First-principles data

orthorhombic Cs2MoO4 by HSE06 => electronic permittivity 2.67, refractive index 1.63, birefringence 0.013, reflectance below the gap 0.058, electronic polarisability 13.8 Å³ per formula unit